First-principles data

[DFT-LDA] Hf0.5Zr0.5O2 with the monoclinic P21/c structure and dual cation substitution by In (6.25%) and Ta (6.25%), zero stress, one Hf14Zr14In2Ta2O64 special quasirandom structure (SQS) (remark: not checked against measurements): energy relative to the polar Pca21 phase = -36.9 meV per formula unit
[HSE06 on r2SCAN+rVV10 geometries] tetragonal P42/nmc phase of HfO2 with 50% Zr on cation sites, the dopants filling neighbouring cation planes one after another, planes normal to the polar phase's c axis, Hf16Zr16O64 periodic cell, no epitaxial constraint, relaxed lattice (remark: the same calculation in r2SCAN+rVV10 missed its lab check): energy relative to the polar Pca21 phase = 54.5 meV per formula unit
[r2SCAN meta-GGA] monoclinic (P21/c) ZrO2 with Y on 3.12% of the cation sites, Sc on 3.12% of the cation sites and compensating vacancies on 1.56% of the O sites, stress-free, one quasi-random Zr30YScO63 cell (remark: not checked against measurements): energy relative to the polar Pca21 phase = -46.3 meV per formula unit